Crystal & Symmetry & Case & Method & Remark & Surface energy [J/m²] & experimental value \\
\hline
orthorhombic MoNbSi6W(100) surface & Fmm2, #42 & 9.1-Å-thick slab & PET-OMAD-S (machine-learned potential) & - & 2.14 & - \\
Au & Im-3m & (111) surface, 13.1 Å film & WC & doubtful: it includes the strain energy of another functional's geometry & 1.20 & Au (Fm-3m): mean surface energy = 1.4 J/m² (solid-vapor) \\
orthorhombic ordered W0.5Mo0.5Si2(100) surface & Cmmm, #65 & 9.1-Å-thick slab & GGA-PBE & - & 2.22 & - \\
trigonal Cd2Te3Zn(11-20) surface & P3m1, #156 & 4.6-Å-thick slab & PET-MAD-S 1.6+D3(BJ) (machine-learned potential) & - & 0.34 & - \\
TiNi2Al & Fm-3m & (110) surface, 6.3 Å film & GGA-PBEsol & doubtful: it includes the strain energy of another functional's geometry & 2.03 & - \\
cubic LiF (lithium fluoride) & Fm-3m, #225 & (110) slab, 4.3-Å-thick slab & GGA-PBE & - & 0.81 & LiF (Fm-3m): surface energy = 0.34 J/m² (single crystal, solid-vapour) \\
orthorhombic PtSi2Ti(100) surface & Pmn2_1, #31 & 8.1-Å-thick slab & PET-MAD-S 1.6 (machine-learned potential) & - & 1.36 & - \\
tetragonal NiPtSi2(110) surface & P4mm, #99 & 4.6-Å-thick slab & LDA & doubtful: it includes the strain energy of another functional's geometry & 1.08 & - \\
orthorhombic CoFe2Ni(110) surface & Pmmm, #47 & 8.1-Å-thick slab & LDA & doubtful: it includes the strain energy of another functional's geometry & 3.07 & - \\
orthorhombic AuCu2Sn(001) surface & Cmcm, #63 & 8.8-Å-thick slab & GGA-PBE & doubtful: it includes the strain energy of another functional's geometry & 0.63 & - \\
orthorhombic TaW(010) surface & Cmmm, #65 & 6.9-Å-thick slab & vdW-DF-cx & doubtful: it includes the strain energy of another functional's geometry & 3.44 & - \\
monoclinic Al4Ni3(001) surface & C2/m, #12 & 4.5-Å-thick slab & GGA-PBEsol & - & 1.63 & - \\
tetragonal HLaS(100) surface & P4/nmm, #129 & 4.1-Å-thick slab & r2SCAN+SOC & doubtful: it includes the strain energy of another functional's geometry & 0.82 & - \\
tetragonal CdGeTe4Tl2(100) surface & I-42m, #121 & 12.5-Å-thick slab & r²SCAN & - & 0.18 & - \\
tetragonal C3Ta2Ti(110) surface & I4/mmm, #139 & 8.8-Å-thick slab & LDA & doubtful: it includes the strain energy of another functional's geometry & 1.93 & - \\
orthorhombic CoFe3NiPd(010) surface & Amm2, #38 & 5.3-Å-thick slab & PET-OMat-S (machine-learned potential) & - & 2.14 & - \\
tetragonal Na6O5Pb(100) surface & I4mm, #107 & 7.8-Å-thick slab & PET-OMAD-S+D3(BJ) (machine-learned potential) & - & 1.30 & - \\
orthorhombic TiO2 (titania) & Pnma, #62 & (001) slab, 13.5-Å-thick slab & GGA-PBEsol & - & 0.79 & TiO2 (rutile, P42/mnm): mean surface energy = 2.2 J/m² (anhydrous surface) \\
HfSiO4 & F-43m & (110) surface, 11.6 Å film & GGA-PBE & doubtful: it includes the strain energy of another functional's geometry & 1.55 & - \\
Li4CaN2 & I41/amd & (110) surface, 5.3 Å film & PBE+D3 & doubtful: it includes the strain energy of another functional's geometry & 1.64 & - \\
orthorhombic TaW2(001) surface & Fmmm, #69 & 20.2-Å-thick slab & GGA-PBE & doubtful: it includes the strain energy of another functional's geometry & 3.16 & - \\
MnBi & P63/mmc & (10-10) surface, 7.5 Å film & SevenNet-0 (machine-learned potential) & - & 0.61 & - \\
Sr2CuO3 & Immm & (001) surface, 18.8 Å film & GGA-PBEsol & - & 0.66 & - \\
orthorhombic ordered Hf0.5Zr0.5O2(100) surface & Pmmn, #59 & 3.5-Å-thick slab & LDA & - & 1.21 & - \\